Simulation summary

Compound  Symmetry  Method  Result
Ba3Au8  Immm  r²SCAN  Ba 5p PDOS per atom integrated over occupied states 6.0; occupied Ba 5p band centre relative to E_F -13.82 eV; Au 5d PDOS per atom integrated over occupied states 9.8; occupied Au 5d band centre relative to E_F -4.22 eV
Ti2TaGe  P4/mmm  r²SCAN  Ge 4p PDOS per atom integrated over occupied states 3.2; occupied Ge 4p band centre relative to E_F -3.05 eV
Tl3Mg2NiF9  P-3m1  r2SCAN+U  F 2p PDOS per atom integrated over occupied states 5.7; band center ε_2p − E_VBM of occupied F states -3.37 eV
MgGa2TeSe6  C2/c  r2SCAN+rVV10  Se 4p PDOS per atom integrated over occupied states 4.6; band center ε_4p − E_VBM of occupied Se states -2.48 eV
YSc2RhPd2Sn3  Amm2  r²SCAN  Y 4d PDOS per atom integrated over occupied states 2.1; occupied Y 4d band centre relative to E_F -2.61 eV; Sc 3d PDOS per atom integrated over occupied states 1.8; occupied Sc 3d band centre relative to E_F -2.10 eV; Rh 4d PDOS per atom integrated over occupied states 8.4; occupied Rh 4d band centre relative to E_F -2.73 eV
Sc2CoGa8  P4/mmm  r²SCAN  Ga 4p PDOS per atom integrated over occupied states 2.1; occupied Ga 4p band centre relative to E_F -3.99 eV
K2CaMg5Si8O22(OH)2  C2  r²SCAN  K 3p PDOS per atom integrated over occupied states 6.0; band center ε_3p − E_VBM of occupied K states -11.22 eV; H 1s PDOS per atom integrated over occupied states 0.3; band center ε_1s − E_VBM of occupied H states -5.67 eV; Si 3p PDOS per atom integrated over occupied states 0.9; band center ε_3p − E_VBM of occupied Si states -4.76 eV
CsMnO2  C2/c  r2SCAN+U  Cs 5p PDOS per atom integrated over occupied states 5.9; band center ε_5p − E_VBM of occupied Cs states -7.42 eV; Mn 3d PDOS per atom integrated over occupied states 5.0; band center ε_3d − E_VBM of occupied Mn states -2.86 eV; O 2p PDOS per atom integrated over occupied states 5.1; band center ε_2p − E_VBM of occupied O states -1.93 eV
CaGa2Al2  I4/mmm  r²SCAN  Ga 4s PDOS per atom integrated over occupied states 1.1; occupied Ga 4s band centre relative to E_F -7.32 eV; Ga 4p PDOS per atom integrated over occupied states 2.7; occupied Ga 4p band centre relative to E_F -3.39 eV; Al 3p PDOS per atom integrated over occupied states 2.1; occupied Al 3p band centre relative to E_F -4.20 eV
Y4ScS4  I4/m  r²SCAN  Y 4d PDOS per atom integrated over occupied states 2.2; Sc 3d PDOS per atom integrated over occupied states 1.9; occupied Sc 3d band centre relative to E_F -2.17 eV; S 3p PDOS per atom integrated over occupied states 4.6; occupied S 3p band centre relative to E_F -5.44 eV
FrPu2Cl7  Cmmm  r2SCAN+U  Pu 6d PDOS per atom integrated over occupied states 1.8; Pu 5f PDOS per atom integrated over occupied states 5.2; band center ε_5f − E_VBM of occupied Pu states -0.57 eV; Cl 3p PDOS per atom integrated over occupied states 5.4; band center ε_3p − E_VBM of occupied Cl states -2.57 eV
Ca2Rh4ZnGa3  P-4m2  r²SCAN  Rh 4d PDOS per atom integrated over occupied states 8.6; occupied Rh 4d band centre relative to E_F -2.13 eV; Zn 3d PDOS per atom integrated over occupied states 10; occupied Zn 3d band centre relative to E_F -7.08 eV; Ga 4s PDOS per atom integrated over occupied states 1.3; occupied Ga 4s band centre relative to E_F -6.69 eV
Sr2Pt4BiSb3  P-4m2  r²SCAN  Pt 5d PDOS per atom integrated over occupied states 9.2; occupied Pt 5d band centre relative to E_F -3.41 eV; Bi 6s PDOS per atom integrated over occupied states 1.8; occupied Bi 6s band centre relative to E_F -11.27 eV; Bi 6p PDOS per atom integrated over occupied states 3.3; occupied Bi 6p band centre relative to E_F -3.80 eV
Sr3Mn2Sn7  Cmmm  r²SCAN  Mn 3d PDOS per atom integrated over occupied states 5.6; occupied Mn 3d band centre relative to E_F -3.25 eV; Sn 5s PDOS per atom integrated over occupied states 1.6; occupied Sn 5s band centre relative to E_F -7.25 eV; Sn 5p PDOS per atom integrated over occupied states 3.1; occupied Sn 5p band centre relative to E_F -2.45 eV
ScMo2O7F  P2/c  r²SCAN  F 2p PDOS per atom integrated over occupied states 5.6; band center ε_2p − E_VBM of occupied F states -3.32 eV
Pd13Sb2  P-1  r²SCAN  Pd 4d PDOS per atom integrated over occupied states 9.3; occupied Pd 4d band centre relative to E_F -2.56 eV; Sb 5s PDOS per atom integrated over occupied states 1.5; occupied Sb 5s band centre relative to E_F -10.27 eV; Sb 5p PDOS per atom integrated over occupied states 3.0; occupied Sb 5p band centre relative to E_F -4.89 eV
La2InTe  Pmmm  r2SCAN+rVV10  In 5p PDOS per atom integrated over occupied states 2.1; occupied In 5p band centre relative to E_F -0.74 eV; Te 5s PDOS per atom integrated over occupied states 1.6; occupied Te 5s band centre relative to E_F -11.57 eV; Te 5p PDOS per atom integrated over occupied states 4.4; occupied Te 5p band centre relative to E_F -3.30 eV
W2MoTe4S2  P3m1  r2SCAN+rVV10  Te 5p PDOS per atom integrated over occupied states 4.1; occupied Te 5p band centre relative to E_F -3.26 eV; S 3p PDOS per atom integrated over occupied states 4.4; occupied S 3p band centre relative to E_F -4.51 eV
CdRuF6  R-3  r²SCAN  Cd 4d PDOS per atom integrated over occupied states 9.9; band center ε_4d − E_VBM of occupied Cd states -7.47 eV; Ru 4d PDOS per atom integrated over occupied states 5.5; band center ε_4d − E_VBM of occupied Ru states -4.07 eV; F 2p PDOS per atom integrated over occupied states 5.6; band center ε_2p − E_VBM of occupied F states -4.92 eV
AgGeTe4  P2_1/m  r2SCAN+rVV10  Ag 4d PDOS per atom integrated over occupied states 9.8; occupied Ag 4d band centre relative to E_F -4.53 eV; Ge 4s PDOS per atom integrated over occupied states 1.8; occupied Ge 4s band centre relative to E_F -7.32 eV; Ge 4p PDOS per atom integrated over occupied states 2.3; Te 5s PDOS per atom integrated over occupied states 1.9
CuGaO2 (copper gallium oxide)  Pna2_1  r²SCAN  Cu 3d PDOS per atom integrated over occupied states 9.7; band center ε_3d − E_VBM of occupied Cu states -0.75 eV; Ga 4s PDOS per atom integrated over occupied states 0.5; band center ε_4s − E_VBM of occupied Ga states -8.03 eV; Ga 4p PDOS per atom integrated over occupied states 0.8; band center ε_4p − E_VBM of occupied Ga states -5.88 eV
colusite Cu13Ge3WS16  -  r²SCAN  Cu 3d PDOS per atom integrated over occupied states 9.7; occupied Cu 3d band centre relative to E_F -2.28 eV; Ge 4s PDOS per atom integrated over occupied states 1.3; occupied Ge 4s band centre relative to E_F -10.60 eV; Ge 4p PDOS per atom integrated over occupied states 2.2; W 5d PDOS per atom integrated over occupied states 5.0
K3TmSi2O7  P6_3/mcm  r²SCAN  O 2p PDOS per atom integrated over occupied states 5.2; band center ε_2p − E_VBM of occupied O states -2.16 eV
Sr(NH2)2 (strontium amide)  I4_1/amd  r²SCAN  N 2p PDOS per atom integrated over occupied states 4.5; band center ε_2p − E_VBM of occupied N states -2.60 eV; H 1s PDOS per atom integrated over occupied states 0.4; band center ε_1s − E_VBM of occupied H states -5.78 eV
Rb2Hg3I8  Cm  r2SCAN+rVV10  Rb 4p PDOS per atom integrated over occupied states 6.0; band center ε_4p − E_VBM of occupied Rb states -10.06 eV; Hg 5d PDOS per atom integrated over occupied states 10; band center ε_5d − E_VBM of occupied Hg states -6.18 eV; I 5p PDOS per atom integrated over occupied states 5.5; band center ε_5p − E_VBM of occupied I states -1.36 eV
C12H21N2NaS  P-1  r2SCAN+rVV10  C 2p PDOS per atom integrated over occupied states 2.9; band center ε_2p − E_VBM of occupied C states -5.70 eV; N 2p PDOS per atom integrated over occupied states 3.2; band center ε_2p − E_VBM of occupied N states -4.46 eV; H 1s PDOS per atom integrated over occupied states 0.7; band center ε_1s − E_VBM of occupied H states -6.04 eV
LaPt5Si3  Cmcm  r²SCAN  La 5d PDOS per atom integrated over occupied states 2.0; occupied La 5d band centre relative to E_F -2.97 eV; La 4f PDOS per atom integrated over occupied states 0.2; occupied La 4f band centre relative to E_F -2.06 eV; Pt 5d PDOS per atom integrated over occupied states 9.0; occupied Pt 5d band centre relative to E_F -4.13 eV
LiInP2Se6  C2  r2SCAN+rVV10  In 5s PDOS per atom integrated over occupied states 1.0; band center ε_5s − E_VBM of occupied In states -5.82 eV; In 5p PDOS per atom integrated over occupied states 1.7; P 3p PDOS per atom integrated over occupied states 3.0; Se 4p PDOS per atom integrated over occupied states 4.4; band center ε_4p − E_VBM of occupied Se states -2.36 eV
BaPd2Ga2Al  Cmcm  r²SCAN  Ga 4p PDOS per atom integrated over occupied states 2.3; occupied Ga 4p band centre relative to E_F -2.74 eV; Al 3p PDOS per atom integrated over occupied states 2.3; occupied Al 3p band centre relative to E_F -3.37 eV
CuNiF4  P21/c  r2SCAN+U  Cu 3d PDOS per atom integrated over occupied states 9.1; band center ε_3d − E_VBM of occupied Cu states -2.87 eV; Ni 3d PDOS per atom integrated over occupied states 8.1; band center ε_3d − E_VBM of occupied Ni states -1.78 eV; F 2p PDOS per atom integrated over occupied states 5.7; band center ε_2p − E_VBM of occupied F states -3.35 eV
C14H18BrClN2  P-1  r2SCAN+rVV10  Br 4p PDOS per atom integrated over occupied states 5.0; band center ε_4p − E_VBM of occupied Br states -2.86 eV; Cl 3p PDOS per atom integrated over occupied states 5.7; band center ε_3p − E_VBM of occupied Cl states -1.13 eV
CaMg2Se3  Immm  r²SCAN  Se 4p PDOS per atom integrated over occupied states 5.4; band center ε_4p − E_VBM of occupied Se states -1.93 eV